First-principles data

Within PBEsol, quasi-harmonic to first order, beta-HgS is found to have a mean linear thermal expansion at 300 K by PBEsol of 3.2 10⁻⁶/K, a mean linear thermal expansion from 300 to 1000 K by PBEsol of 3.8 10⁻⁶/K, a mean Grüneisen parameter at 300 K by PBEsol of 0.37 and a thermal pressure coefficient at 300 K by PBEsol of 0.56 MPa/K. Experiment gives HgS (F-43m) a linear thermal expansion coefficient of 7.7 10⁻⁶/K (zincblende, 300 K).

NaDyPb2 (P4/mmm, tetragonal) was studied in PBEsol, quasi-harmonic to first order, where its mean linear thermal expansion at 300 K by PBEsol equals 24.9 10⁻⁶/K, its mean Grüneisen parameter at 300 K by PBEsol equals 1.70 and its thermal pressure coefficient at 300 K by PBEsol equals 2.55 MPa/K.

Within PBEsol, quasi-harmonic to first order, Li4ZnP2 (R3m, rhombohedral) is found to have a mean linear thermal expansion at 300 K by PBEsol of 26.9 10⁻⁶/K, a mean Grüneisen parameter at 300 K by PBEsol of 1.63 and a thermal pressure coefficient at 300 K by PBEsol of 4.09 MPa/K.

SrAlSi (P-6m2) was studied in PBEsol, quasi-harmonic to first order, where its mean linear thermal expansion at 300 K by PBEsol equals 14.0 10⁻⁶/K, its mean linear thermal expansion from 300 to 1000 K by PBEsol equals 14.9 10⁻⁶/K and its mean Grüneisen parameter at 300 K by PBEsol equals 1.35.